Compound & Space group & Theory & Static dielectric constant & experiment \\
\hline
beta-zinc diphosphate & C2/m & r²SCAN & 14 & Zn2P2O7 (α, C2/c): static permittivity = 7.5 (ceramic, at microwave frequencies, sintered at 875 C for 2 h) \\
vanadyl molybdate & Cm & r2SCAN+U and HSE06 & 27 & - \\
HgCu2O4 & I4_1/a & r²SCAN & 16 & - \\
ZnSr2SbP & Cmc2_1 & r2SCAN and r2SCAN+rVV10 & 16 & - \\
scandium sesquisulfide & R-3 & r²SCAN & 19 & - \\
BeCd3Te4 & P-43m & r2SCAN and r2SCAN+rVV10 & 10 & - \\
perovskite OsNaO3 & - & r2SCAN and HSE06 & 32 & - \\
Co4ZnMgS8 & F-43m & r²SCAN & 12 & - \\
InMgAgSe3 & Cm & r2SCAN and r2SCAN+rVV10 & 9 & - \\
AlCoBi2O6 & R3 & r2SCAN+U & 48 & - \\
Tb3CuSiS7 & P63 & r²SCAN & 15 & - \\
ScBi3O6 & R-3 & r²SCAN & 31 & - \\
AuCsSe3 & C2/c & r2SCAN and r2SCAN+rVV10 & 9 & - \\
AgCuF3 & C2/c & r2SCAN and HSE06 & 8 & - \\
ReCsF6 & R-3 & r2SCAN and HSE06 & 5 & - \\
ferrous titanate & Cc & r2SCAN+U and HSE06 & 25 & - \\
syngenite K2Ca(SO4)2·H2O & - & r²SCAN & 6 & - \\
SnCdAsP & Cc & r2SCAN and r2SCAN+rVV10 & 15 & - \\
Al2SeO6 & Pnnm & r²SCAN & 9 & - \\
Zr3Ni4Sb2As2 & I-42m & r²SCAN & 22 & - \\
SrSi7P10 & P1 & r²SCAN & 17 & - \\
10H-SiC & P3m1 & r²SCAN & 10 & SiC (4H, P63mc): static permittivity = 10 (300 K) \\
In2FeSbO7 & Imma & r2SCAN+U and HSE06 & 27 & - \\
Co2MgBaF8 & P-1 & r2SCAN+U and HSE06 & 7 & - \\
GaLa5Se8 & I-4 & r2SCAN and r2SCAN+rVV10 & 30 & - \\
TaLi2O3 & C2/m & r²SCAN & 21 & - \\
Ga4FeMgO8 & Cm & r2SCAN+U and HSE06 & 11 & - \\
AlBiTeO6 & P312 & r²SCAN & 22 & - \\
VNbCa2O6 & P-1 & r2SCAN+U and HSE06 & 34 & - \\
Cu4SnP10 & R3m & r²SCAN & 16 & - \\
NpNa4O5 & I4/m & r2SCAN and HSE06 & 10 & - \\
heterosite iron(III) phosphate & - & r2SCAN+U and HSE06 & 10 & - \\